Zr2Hf4TaMoGe4 (I4mm) was studied in GGA-PBEsol, where its heat of formation equals -0.39 eV per atom.